First-principles data

rVV10 predicts that Ti3Te5Se (No. 157) has a compression modulus of 33 GPa. MACE-MPA-0 (machine-learned potential) predicts that Mg2Zn3O5 (Cm) has a compression modulus of 124 GPa.